Formula & Space group & Case & Theory & Remark & Result \\
\hline
Pd₁₄ZnAs & Amm2 & Ag_{Pd} (site 1 of 7), 1 in 28 & HSE & doubtful: it includes the strain energy of another functional's geometry & substitution energy E_sub -0.29 eV \\
disilicon carbide (Si₂C) & I4₁/amd & (110) surface plane, 4.6 Å film & HSE03 & - & computed direct gap E_g,dir 0.581 eV \\
ScZrZn₃ (001) & Cmcm & 8.5 Å film & r²SCAN & - & vacuum work function 4.04 eV \\
MgLa₂MoO₆ & R-3 & Vac_{O}⁰, 30-atom cell & r²SCAN & - & total spin moment m_s of the cell 8 μ_B \\